DFT results

| Crystal | Space group | Case | Theory | Remark | Result |
|---|---|---|---|---|---|
| HfTi2VS8 (hafnium titanium vanadium sulfide) | P2, #3 | - | PBE | - | ⟨d⟩ from the S site to its 3 NNs 2.458 Å |
| MoReS3Se | P3m1, #156 | - | r2SCAN+SOC | doubtful: it includes the strain energy of another functional's geometry | formation enthalpy -0.59 eV atom⁻¹ |
| Hf3Nb5C2N6 | Amm2 | +2% biaxial strain in the (001) plane | optB88-vdW | - | DOS near EF (about ±0.4 eV) 0.350 states/eV per atom |
| ordered W0.5Mo0.5SSe | - | freestanding sheet, +1.6% biaxial strain in its plane | HSE06 | - | calculated direct band gap 2.057 eV |